When gaseous PH(NEt2)2⁺ (doublet, cation of: bis(diethylamino)phosphine) is calculated with ωB97X-D3(BJ), the charge on the P atom from Hirshfeld population analysis (HPA) is 0.38 e, the q_Hirshfeld(terminal H on central P) is 0.04 e, the least positive Hirshfeld charge on one diethylamido ligand is 0.20 e, the most positive Hirshfeld charge on one diethylamido ligand is 0.38 e, the Hirshfeld atomic spin population of phosphorus is 0.42 and the Hirshfeld spin population of the monatomic H ligand on the central P is 0.06.